Computed values

[a mean-field microkinetic model on rev-vdW-DF2 (worse than guessing on published processes)] thermal ALD of Cu on Cu(111) from [Cu(iPr-amd)]2, then Zn(C2H5)2, doses: 10 Pa for 2 s then 100 Pa for 10 s, with 5 s purges, iPr-amd: N,N'-diisopropylacetamidinate (remark: this model missed its lab check; the precursor already loosens a ligand as it lands; the model has no sink for the precursor's carbon, so any that stays limits growth; unlimited, CVD-like growth from an endless supply of gas, with solid C favoured): net Cu growth per cycle (400 °C) = 21000 atoms/nm²